Calculated properties

Task: estimate the PBE+D3(BJ) result for monoclinic arsenic telluride in C2/m (+1.6% uniaxial strain along [100]) (remark: doubtful: the gap is so narrow that the bands may be inverted).
Answer: mean electron mass 0.16 m_e
When unstrained As2Te3 (C2/m) is measured, the electron mass is 0.36 m_e (300 K).

Task: estimate the GFN1-xTB (tight binding) result for α-silicon nitride (+1.5% biaxial strain in the (0001) plane, other dimensions held).
Answer: mean electron mass 0.87 m_e
Experiment gives Si3N4 (amorphous) an electron mass of 0.5 m_e (film, approximate value).

Task: estimate the LDA result for rhombohedral SrAl<sub>2</sub>HfO<sub>6</sub> in R32 (at 8 GPa).
Answer: mean electron mass 0.79 m_e

Q: What does LDA give for rhombohedral lithium orthotellurate in R-3?
A: The mean electron mass is 0.76 m_e.

Q: What does r2SCAN give for hexagonal PbHfSi<sub>3</sub>O<sub>9</sub> in P-6c2?
A: The mean electron mass is 1.56 m_e.

Q: What does PBEsol give for monoclinic TaNbO<sub>5</sub> in P2/m (+1.5% biaxial strain in the (001) plane, other dimensions held) (remark: doubtful)?
A: The mean electron mass is 0.42 m_e.

Task: estimate the PBE result for monoclinic PbSnS<sub>2</sub> in P2<sub>1</sub>/c (remark: doubtful: the k-points may have missed a band edge, or a crossing of bands).
Answer: mean electron mass 0.23 m_e

Task: estimate the PBE result for orthorhombic Cd<sub>7</sub>S<sub>3</sub>Se<sub>2</sub>Te<sub>2</sub> in Imm2 (-1% biaxial strain in the (010) plane).
Answer: mean electron mass 0.07 m_e

Task: estimate the PBE result for orthorhombic sodium lanthanum titanate in Amm2 (+1.8% shear strain between [010] and [001]) (remark: doubtful).
Answer: mean electron mass 0.85 m_e

Task: estimate the PBEsol result for Na6BiSbO8 in P2.
Answer: mean electron mass 0.42 m_e

Task: estimate the PBE result for rhombohedral LaLuAl<sub>2</sub>O<sub>6</sub> in R32 (+1% biaxial strain in the (0001) plane) (remark: doubtful).
Answer: mean electron mass 2.03 m_e

Q: What does PBE give for monoclinic silica in C2?
A: The mean electron mass is 0.58 m_e.
Measurements on SiO2 (amorphous) find an electron mass of 0.5 m_e (film, tunnelling effective mass, thermally grown thin oxide, Fowler-Nordheim tunnelling).